## calcium carbide (CaC₅) (C2/m, #12), non-spin-polarized
r²SCAN results
density: 2.73 g/cm³
cohesive energy: 6.73 eV/atom
states at Fermi level: 0.20 per eV per atom